Calculated properties

r²SCAN predicts that a (1 1 0)-oriented surface of C15b Cu5Zr has a γ_surf of 1.90 J m-2.